Computed values

Q: What does DFT-PBEsol give for a thin film exposing the (101) face of In2Co (thickness: approx. 8 Å)?
A: The lattice constant a is 6.230 Å, the unit cell dimension b is 8.407 Å, the average nearest-neighbor distance is 2.565 Å and the distance between the outermost atomic planes is 6.814 Å.

Q: What does DFT (r2SCAN) give for Zr_Pt in Cu3Pt [Pm-3m] (1 out of 8)?
A: The lattice constant a is 3.704 Å, the avg. dopant–NN distance (12 neighbors) is 2.662 Å and the ΔV_atom/V_atom is 1.662 %.

Q: What does DFT (r2SCAN) give for Re_Zn in InGaZnO4 (IGZO) [R3m] (1 out of 4)?
A: The lattice constant a is 3.341 Å, the c lattice constant is 26.00 Å, the avg. dopant–NN distance (4 neighbors) is 2.017 Å and the ΔV_atom/V_atom is 2.795 %.

Q: What does DFT (r2SCAN) give for Bi substituting for Mg in MgCd3S2Se2 [R3m] (1 in 4)?
A: The lattice constant a is 4.253 Å, the c lattice constant is 41.44 Å, the avg. dopant–NN distance (4 neighbors) is 2.856 Å and the ΔV_atom/V_atom is 2.401 %.

Q: What does DFT-PBEsol give for Al3AgCo [P3m1]?
A: The lattice constant a is 4.139 Å and the c lattice constant is 5.094 Å.

Task: estimate the HSE06+D3 result for Se_Sn in 4H-tin disulfide (doped with 5.56% selenium).
Answer: lattice constant a 3.642 Å, avg. dopant–NN distance (6 neighbors) 2.518 Å and ΔV_atom/V_atom -0.367 %

Q: What does DFT-PBEsol give for Zn4S2SeTe [Pm] (under -2.4% of biaxial strain in the (001) plane ({10-10} on the underlying hexagonal axes))?
A: The lattice constant a is 6.349 Å, the unit cell dimension b is 3.866 Å and the c lattice constant is 6.991 Å.

Task: estimate the DFT (r2SCAN) result for CaSb3 [C2/m].
Answer: lattice constant a 9.783 Å, unit cell dimension b 8.468 Å and c lattice constant 6.377 Å

Q: What does DFT (r2SCAN) give for InGaNAs [Cm]?
A: The lattice constant a is 13.83 Å, the unit cell dimension b is 3.732 Å, the c lattice constant is 6.545 Å, the ρ is 6.020 g/cm3, the average nearest-neighbor distance is 2.187 Å and the interaxial angle β in the conventional cell is 116.7 °.

Q: What does DFT (r2SCAN) give for C_O in infinite-layer NiLaO2 (1 out of 16) (remark: doubtful)?
A: The lattice constant a is 3.942 Å, the c lattice constant is 3.401 Å, the avg. dopant–NN distance (2 neighbors) is 1.851 Å and the ΔV_atom/V_atom is 0.564 %.

Q: What does DFT (r2SCAN) give for Cd_Ag (site 1 of 2) in Ag2Rb2GeS4 [C2/c] (1 out of 8)?
A: The lattice constant a is 7.578 Å, the unit cell dimension b is 22.66 Å, the c lattice constant is 6.225 Å, the avg. dopant–NN distance (2 neighbors) is 2.469 Å and the ΔV_atom/V_atom is 0.395 %.

Q: What does DFT (r2SCAN) give for Ga_Al (3-fold site) in SnAl5Sr3Ba2 [P-6m2] (1 out of 20)?
A: The lattice constant a is 5.916 Å, the c lattice constant is 10.94 Å, the avg. dopant–NN distance (3 neighbors) is 2.672 Å and the ΔV_atom/V_atom is -0.373 %.

Task: estimate the DFT (r2SCAN) result for Si substituting for B (next to 1 As and 3 P) in B7P2As3Sb2 [R3m] (1 in 28).
Answer: lattice constant a 3.456 Å, c lattice constant 59.08 Å, avg. dopant–NN distance (4 neighbors) 2.262 Å and ΔV_atom/V_atom 1.494 %

Task: estimate the DFT-PBEsol result for N_O in VBaO2H [Pmmm] (1 out of 12).
Answer: lattice constant a 3.917 Å, unit cell dimension b 3.918 Å, c lattice constant 3.933 Å, avg. dopant–NN distance (2 neighbors) 1.854 Å and ΔV_atom/V_atom 0.038 %

Task: estimate the DFT-PBEsol result for Zn_Ga in Ga2Sc5Te [Fmmm] (1 out of 8).
Answer: lattice constant a 10.50 Å, unit cell dimension b 10.34 Å, c lattice constant 12.19 Å, avg. dopant–NN distance (9 neighbors) 2.802 Å and ΔV_atom/V_atom -0.204 %

Q: What does r²SCAN+D3(BJ) give for Cl_Se in Ga2SeS [R3m] (1 out of 7)?
A: The lattice constant a is 3.655 Å, the c lattice constant is 23.57 Å, the avg. dopant–NN distance (3 neighbors) is 2.516 Å and the ΔV_atom/V_atom is -0.953 %.

Task: estimate the DFT-PBEsol result for Li_Cu in stannite SnHgCu2S4 (1 out of 8).
Answer: lattice constant a 5.557 Å, c lattice constant 10.87 Å, avg. dopant–NN distance (4 neighbors) 2.381 Å and ΔV_atom/V_atom 0.762 %

Task: estimate the DFT (r2SCAN) result for Hg_Al (next to 1 As and 3 P) in AlIn2PAs2 [P3m1] (1 out of 8).
Answer: lattice constant a 4.167 Å, c lattice constant 20.58 Å, avg. dopant–NN distance (4 neighbors) 2.607 Å and ΔV_atom/V_atom 0.623 %

Q: What does DFT (r2SCAN) give for PtNi2Cu3 [P-6m2]?
A: The lattice constant a is 2.585 Å, the c lattice constant is 12.46 Å, the ρ is 11.59 g/cm3, the average nearest-neighbor distance is 2.501 Å and the minimum distance between any two atoms is 2.482 Å.

Q: What does DFT (r2SCAN) give for Y_V in vanadium aluminum carbide MAX phase (1 out of 16)?
A: The lattice constant a is 2.923 Å, the c lattice constant is 13.34 Å, the avg. dopant–NN distance (3 neighbors) is 2.299 Å and the ΔV_atom/V_atom is 4.392 %.

Q: What does DFT (r2SCAN) give for Ga2Co2V3 [R-3m]?
A: The lattice constant a is 4.133 Å and the c lattice constant is 17.79 Å.

Task: estimate the DFT (r2SCAN) result for As_Te (site 2 of 6) in Zn2CdBe3Te6 [P3m1] (1 out of 24).
Answer: lattice constant a 4.161 Å, c lattice constant 21.00 Å, avg. dopant–NN distance (4 neighbors) 2.352 Å and ΔV_atom/V_atom -1.353 %

Q: What does HSE06+D3 give for Ga4In2Te3S3 [Cm]?
A: The lattice constant a is 17.15 Å, the unit cell dimension b is 3.924 Å, the c lattice constant is 10.28 Å, the ρ is 4.942 g/cm3, the average nearest-neighbor distance is 2.484 Å and the interaxial angle β in the conventional cell is 106.4 °.

Task: estimate the DFT (r2SCAN) result for C_N (site 3 of 7) in InSc5YN7 [Cm] (1 out of 28).
Answer: lattice constant a 10.26 Å, unit cell dimension b 4.597 Å, c lattice constant 7.261 Å, avg. dopant–NN distance (6 neighbors) 2.296 Å and ΔV_atom/V_atom 0.453 %

Task: estimate the DFT (r2SCAN) result for Lu_Y (next to 2 Ir and 4 Te) in IrY4Te3 [Cmmm] (1 out of 16).
Answer: lattice constant a 8.847 Å, unit cell dimension b 12.28 Å, c lattice constant 4.213 Å, avg. dopant–NN distance (6 neighbors) 3.053 Å and ΔV_atom/V_atom -0.321 %

Task: estimate the hybrid DFT (HSE06) result for CaTa2O6 (calcium metatantalate) [C2/m].
Answer: lattice constant a 9.982 Å, unit cell dimension b 3.821 Å and c lattice constant 7.266 Å

Task: estimate the DFT (r2SCAN) result for In_As in CdAs2 (cadmium diarsenide) [I4122] (1 out of 16).
Answer: lattice constant a 8.112 Å, c lattice constant 4.714 Å, avg. dopant–NN distance (4 neighbors) 2.825 Å and ΔV_atom/V_atom 1.639 %

Task: estimate the r²SCAN+D3(BJ) result for Mo2Re2S5Te3 [Pm].
Answer: lattice constant a 5.697 Å, unit cell dimension b 3.246 Å, c lattice constant 13.25 Å, ρ 7.511 g/cm3, average nearest-neighbor distance 2.454 Å and interaxial angle β in the conventional cell 92.04 °

Q: What does DFT (r2SCAN) give for Ir_Pt in Al6Cu2NiPt [Cm] (1 out of 4)?
A: The lattice constant a is 12.23 Å, the unit cell dimension b is 4.138 Å, the c lattice constant is 7.173 Å, the avg. dopant–NN distance (11 neighbors) is 2.607 Å and the ΔV_atom/V_atom is -0.132 %.

Q: What does DFT (r2SCAN) give for AlPd2Sr [R-3m]?
A: The lattice constant a is 4.347 Å and the c lattice constant is 16.22 Å.

Q: What does r²SCAN+D3(BJ) give for I_Te (site 1 of 4) in Hf3S2Te4 [P3m1] (1 out of 16)?
A: The lattice constant a is 3.844 Å, the c lattice constant is 19.57 Å, the avg. dopant–NN distance (3 neighbors) is 2.941 Å and the ΔV_atom/V_atom is -0.280 %.

Task: estimate the DFT (r2SCAN) result for Ge_Ga in GaLa2N3 [C2/c] (1 out of 4).
Answer: lattice constant a 5.673 Å, unit cell dimension b 10.99 Å, c lattice constant 12.00 Å, avg. dopant–NN distance (4 neighbors) 1.874 Å and ΔV_atom/V_atom -0.086 %